[HSE06] bixbyite In2O3, diffusion of indium-site yttrium via indium vacancies, q=-3: migration barrier (in all three dimensions) = 2.35 eV, top of the highest hop in which the guest moves = 2.43 eV
[HSE06] hexagonal BN, diffusion of nitrogen-site fluorine via nitrogen vacancies, q=+3 (remark: r2SCAN's barrier changed by -0.39 eV from the smaller supercell to the larger, so it may not be converged in the cell's size; The guest and the vacancy have formal charges of one sign, so they may repel, and be kept together only by the definition; At the highest saddle the closed shell isn't the lowest electronic state): migration barrier (in all three dimensions) = 4.67 eV
[HSE06] diamond-cubic Si, fluorine diffusing interstitially, q=-1: migration barrier (in all three dimensions) = 0.62 eV
[r2SCAN] YF3 (Pnma), P migration by the interstitial mechanism, orthorhombic, charge +5 (remark: 1 of the search's elastic bands or relaxations gave no result, which could hide a lower path): migration barrier (along [0 1 0]) = 2.75 eV, upper bound on the migration barrier (in all three dimensions) = 3.31 eV
[r2SCAN] ZrO2, Ta migration by the interstitial mechanism, monoclinic, charge +2, unpaired electrons: 1 (remark: this method missed its lab check): migration barrier (along [1 0 1]) = 2.61 eV
[RPA+ on r2SCAN's orbitals] zinc-blende ZnSe, platinum diffusing interstitially, q=0 (remark: this method missed its lab check): migration barrier (in all three dimensions) = 0.66 eV
[HSE06] bixbyite Y2O3, diffusion of yttrium-site calcium via yttrium vacancies, q=-4 (remark: The guest and the vacancy have formal charges of one sign, so they may repel, and be kept together only by the definition): migration barrier (in all three dimensions) = 2.65 eV, top of the highest hop in which the guest moves = 2.19 eV
[HSE06] bulk 2H-WS2, lanthanum diffusing interstitially, q=+3 (remark: r2SCAN's barrier changed by -0.44 eV from the smaller supercell to the larger, so it may not be converged in the cell's size): migration barrier (within the (0 0 1) plane) = 1.87 eV